Q: What does PBEsol + Landauer transport give for interstitial O at a Σ17 61.9° (1 -5 5)/(-7 -1 1) asymmetric GB in bcc Mo (stability rank 13 (of 60 sites, from the most stable down) by ML interatomic potential, 0.71 solute atoms per nm² of area) (remark: the same calculation in r2SCAN missed its lab check on pure metals' clean boundaries)?
A: The solute contribution to the specific grain boundary resistance is 0.051 fΩ m², the RA is 0.950 fΩ m², the mean electron reflectance with the (1 -5 5) grain as the incident side is 53.0 %, the mean electron reflectance with the (-7 -1 1) grain as the incident side is 55.3 % and the Landauer G/A is 0.5701 ×10¹⁵ S/m².

Q: What does r2SCAN + Landauer transport give for N at the symmetric tilt GB in hcp Ru with boundary plane (20-21) and tilt axis [1-210] (interstitial solute, 4.18×10¹⁴ atoms/cm²) (remark: this method missed its lab check on pure metals' clean boundaries; may not be converged)?
A: The solute contribution to the specific grain boundary resistance is 0.068 fΩ m², the RA is 0.534 fΩ m², the R̄ is 44.5 % and the Landauer G/A is 0.8329 ×10¹⁵ S/m².

Q: What does r2SCAN + Landauer transport give for the asymmetric Σ75 grain boundary (3 -4 0)/(2 -11 10) (52.2°) of Cu (fcc) with N at the interface (lowest-energy configuration from the search, coverage 8.34 nm⁻²) (remark: this method missed its lab check on pure metals' clean boundaries; the solute changed the boundary's structure; a lower structure may exist)?
A: The solute contribution to the specific grain boundary resistance is 0.876 fΩ m², the RA is 1.07 fΩ m², the R̄ is 55.6 % and the Landauer G/A is 0.5188 ×10¹⁵ S/m².